{"formula": "pristine Pt(111) surface", "case": "reaction Ru(dmbd)(CO)3 → C9H9O3Ru* + H* (dissociative adsorption; dmbd = 2,3-dimethylbutadiene), surface supercell of 1.07 nm²", "xc": "r2SCAN+rVV10", "remark": "not checked against measurements; its electronic state is in doubt", "adsorption energy before reaction (negative if bound) [eV]": -2.94, "reaction energy (from the separated reactants to the product) [eV]": -2.83}